Calculated properties

Ru (space group P63/mmc), I atom adsorption on the (0001) surface, I at a mid-terrace hcp site, coordinated to 3 terrace Ru atoms, one I every 8.1 Å along the step direction, B-type step (close-packed, triangular microfacet), unreconstructed stepped (01-19) surface with alternating A/B steps and terraces averaging 10.5 Å wide
functional: DFT-PBEsol
remark: not checked against measurements
energy relative to the most stable terrace site: 0.06 eV

Sb substituting for Ti in amorphous Ti35Al15N50, averaged over sites
functional: DFT (r2SCAN)
remark: not checked against measurements; a learned potential made the glass
substitutional energy with respect to bulk antimony and bulk titanium: 4.63 eV

amorphous Ga-Zn oxide (Ga:Zn = 1:2), metal with a share of the trapped electrons at an O vacancy (charge 0)
functional: DFT (r2SCAN)
remark: such values missed their lab check; a learned potential made the glass; some sites include a lasting rearrangement of the glass
mean absolute ⁷¹Ga NQCC (C_Q) across 27 sites where that atom is Ga: 19.8 MHz
lowest absolute value of e²qQ/h (C_Q) for ⁷¹Ga among 27 such sites occupied by gallium: 5.5 MHz
largest magnitude of the ⁷¹Ga quadrupole coupling constant C_Q over 27 sites where the metal is Ga: 29.8 MHz
1σ spread of the ⁷¹Ga NQCC (C_Q, absolute value) across 27 Ga-occupied sites: 7.1 MHz
average absolute C_Q of ⁷¹Ga, 24 sites with 3 O neighbours: 20.2 MHz
average absolute C_Q of ⁷¹Ga, 3 sites with 4 O neighbours: 16.9 MHz

a Si dangling bond (backed by one Ge, one O and one Si) near the interface of HfO2/SiO2 on Si0.5Ge0.5(001) strained to Si, 0.4 Å into the Si0.5Ge0.5 from interface 4, the lower (001) face of Si0.5Ge0.5 against SiO2, total charge 0, reaction: among the atoms of Si• + HF, a step that breaks Hf-F and forms Si-F
functional: r2SCAN+rVV10 + transition-state theory with a kT/h prefactor
remark: one path at one site in one model; a more direct path may be much lower; the reactants have a lower arrangement; not checked against measurements
common logarithm of the forward rate per second at 125 °C: -7.8
common logarithm of the forward rate per second at 400 °C: 0.9

Mo((CH3)3CN)2(HN(CH3)2)(NH) adsorbed on Mo/N-terminated β-Mo2N(001)
functional: rev-vdW-DF2
work function change upon adsorption at one adsorbate per 1.62 nm²: -1.16 eV

shorted metal-ferroelectric-metal structure of Pca2_1 Hf0.5Zr0.5O2(111) with Ru(0001) as top and bottom electrodes, 6 cation planes thick, ordered alloy, hcp Ru strained to fit the film, abrupt single-domain model, polarization counted from cubic fluorite, with Mo in place of all the outermost cations and 1 O added for each outermost cation at its top interface, polarized away from the top interface, at the interface that the polarization points toward
functional: r2SCAN+rVV10
remark: not checked against measurements
areal number density of film Hf to electrode Ru contacts: 13.3 per nm²
closest Hf(film)···Ru(electrode) contact: 3.02 Å
⟨d⟩ of Hf(film)–Ru(electrode) contacts: 3.33 Å

reaction Ti(CH3)Cl3* → Ti(CH2)Cl3* + H* on Al-terminated γ-TiAl(110) precovered with 8.8 CH3 per nm², surface cell area 1.37 nm²
functional: harmonic transition-state theory on optB88-vdW//rev-vdW-DF2
remark: the same calculation in rev-vdW-DF2 missed its lab check on clean surfaces' barriers; the surface itself rearranges; the layer has a lower arrangement that the search missed; the search may have missed a lower arrangement of the layer; may include a further rebuilding of the surface; the layer is metastable; only an estimate, as no saddle converged; may be too fast, as any rise to the separated fragments isn't counted
lg(k_fwd/s⁻¹) at 200 °C: 1.0
lg(k_fwd/s⁻¹) at 300 °C: 3.1
lg(k_fwd/s⁻¹) at 400 °C: 4.6

amorphous In-Ga-Zn oxide (In:Ga:Zn = 2:1:2), Zn atom (bonded to 4 O; 2.61 Å from the defect) at an O vacancy holding one H (charge +1; as H on metal; the missing O was bonded to 2 In and 1 Zn; nearest metals In at 2.1 Å, Zn at 2.5 Å, Zn at 2.6 Å, In at 2.7 Å and Zn at 3.2 Å)
functional: DFT (r2SCAN)
remark: not checked against measurements; a learned potential made the glass; without the cell's charged background, about 0.2 eV higher per unit of positive charge; with the core hole its sign may differ
Zn 1s binding energy shift without final-state effects, relative to the Zn average in the defect-free film: 0.27 eV
initial-state chemical shift of the Zn 1s XPS binding energy from the same atom's defect-free value: 0.01 eV

reaction of WBr5 with CH3CH2OH to form W(CH3CH2O)Br4 and HBr in the gas phase
functional: ωB97M-V//ωB97X-D3(BJ)
remark: this method missed its lab check on activation energies; strong spin-orbit coupling is left out
activation enthalpy ΔH‡ at 298 K for the doublet pathway from isolated reactants: -12.0 kJ mol⁻¹

reaction NH* + O* → OH* + N* on Al/Cu-terminated η2-CuAl(001) (axes b < c < a)
functional: r2SCAN+rVV10//rev-vdW-DF2
remark: not checked against measurements
reaction energy relative to isolated adsorbed species, without coadsorbate interactions: 0.33 eV

BN (space group F-43m), Mn on B's site, charge -1, spin 5/2, about Td symmetry, nucleus: B with 4 N at 1.56 to 1.57 Å, 4.42 Å from the atom with the most spin, mean of 12 alike
functional: hybrid DFT (HSE06)
remark: in a test radical the isotropic part was over 25% off the all-electron value
isotropic hyperfine parameter a for ¹¹B: 0.02 MHz
dipolar hyperfine coupling T of ¹¹B (A∥ = a_iso + 2T): 0.27 MHz

wurtzite GaN (space group P63mc), F on N's site next to In on Ga's site, charge +2, atom: N with 3 Ga at 1.92 to 1.96 Å and 1 In at 2.07 Å, 2.1 Å from the defect
functional: HSE06 ΔSCF on r2SCAN geometries
remark: such values missed their lab check
N 1s binding energy shift with respect to the pristine bulk: 0.77 eV

bixbyite In2O3 (space group Ia-3), Zr on In's site next to interstitial F, charge 0, on the In site with 6 O at 2.13 to 2.23 Å
functional: DFT (r2SCAN)
remark: such values missed their lab check
oxygen 1s initial-state core-level shift (CLS) in binding energy with respect to the pristine crystal, for the one atom with the lower value among 2 inequivalent types 2.0 Å from the center of the defect: -0.54 eV
initial-state ΔE_B(O 1s) w.r.t. perfect crystal (one atom at r = 2.0 Å from defect center, higher-valued of 2 site types at this r): -0.20 eV
initial-state shift in O 1s core-electron binding energy (ΔCEBE) from its perfect-crystal value, for a single atom 2.1 Å from the defect center: 0.00 eV
initial-state shift in O 1s core-electron binding energy (ΔCEBE) from its perfect-crystal value, for a single atom 2.5 Å from the defect center: 0.00 eV
initial-state shift in O 1s core-electron binding energy (ΔCEBE) from its perfect-crystal value, for a single atom 3.0 Å from the defect center: 0.02 eV
oxygen 1s initial-state core-level shift (CLS) in binding energy with respect to the pristine crystal, for the one atom with the lower value among 2 inequivalent types 3.2 Å from the center of the defect: -0.06 eV

La2Si2O7 glass, reaction Si-O + NH3 → Si-NH2 + H-O of one molecule with one Si-O bond, one reaction site chosen for a low transition state: 1.62 Å bond, attacked Si 4-fold coordinated by O, leaving O linked to 1 Si and 2 La, making angles of 85° and 125° with the bond
functional: transition-state theory on r2SCAN+rVV10
remark: not checked against measurements; a learned potential made the glass; other bonds change too; the highest of 3 saddles; includes the molecule's move from another atom, where it may react more easily; a higher saddle may lie on the way; no tunnelling or back reaction
log10 of the pre-exponential factor in s⁻¹ at 25 °C, including the zero-point contribution: 13.6
log10 of the pre-exponential factor in s⁻¹ at 400 °C, including the zero-point contribution: 13.1
log10 of the pre-exponential factor in s⁻¹ at 900 °C, including the zero-point contribution: 13.0

clean Cu(110), ordered monolayer of the thiol C10H5F17S (R-SH → RS* + ½ H2, R = 1H,1H,2H,2H-perfluorodecyl), molecular coverage 3.72 nm⁻², 2 per periodic cell
functional: BEEF-vdW on rev-vdW-DF2 geometries
remark: not checked against measurements; without the metal adatoms that real thiolates bind; a thicker slab binds a little more weakly
energy change per molecule on reaction of the gas with the uncoated surface (negative if energy is released): -2.02 eV

cubic Y2O3 (space group Ia-3), Zr on Y's site next to a vacancy of Y, charge -1, spin 1/2, on the Y site with 6 O at a mean 2.28 Å and the Y site with 6 O at a mean 2.28 Å, about C1 symmetry
functional: PBEsol on HSE06 geometries
remark: this charge is never the stable one
spin population summed over all O atoms: 1.02 electrons
spin population summed over all Y atoms: -0.02 electrons
spin population summed over all Zr atoms: 0.00 electrons